First-principles data

Si substituting for Ni at the coincidence interface of Si-terminated NiSi2(111) with Ti-terminated TiN(111) (Γ = 1/0.88 nm⁻² (antisite atoms), 7:12 surface-cell registry, azimuthal rotation 10.9°, TiN strained -2.8% and -2.8%) was studied in DFT-r2SCAN (remark: not checked against measurements; an idealized interface, with no sites tried inside the TiN; the conductor would break within itself first), where its free-surface segregation energy from a substitutional site in bulk NiSi2 (negative if bound) (antisite atom on the NiSi2 fracture surface) equals -0.99 eV.
Ni substituting for Si at the coincidence interface of Si-terminated NiSi2(111) with Si-terminated 3C-SiC(111) (one antisite atom per 1.13 nm², matched at 9:13 surface cells, rotated by 13.9°, SiC strained by 2.9% and 2.9%) was studied in DFT-r2SCAN (remark: not checked against measurements; an idealized interface, with no sites tried inside the SiC; the conductor would break within itself first), where its free-surface segregation energy from a substitutional site in bulk NiSi2 (negative if bound) (antisite atom on the NiSi2 fracture surface) equals 0.28 eV.